First-principles data

Formula	Case	Theory	Remark	Energy change on moving the solute from the fifth atomic layer to the top atomic layer (negative if favourable) [eV]	E<sub>seg</sub> (atomic layer 5 → 2, negative = favorable) [eV]	ΔE<sub>seg</sub> from the 5th to the 3rd atomic layer (negative favours segregation) [eV]	Energy of the substituent in layer 4 relative to layer 5 (negative if favourable) [eV]
diamond(110) covered with H	neutral Sn atom on C's site, surface supercell of 1.07 nm²	rev-vdW-DF2//r²SCAN+rVV10	r2SCAN+rVV10 missed its lab check; includes a rearrangement of the surface	-7.53	-2.85	-0.66	-0.14